compound  space group  theory  volume [Å³ per atom]
Bi1 Li1 Na1 Tl1  F-43m  r2SCAN+rVV10  24.9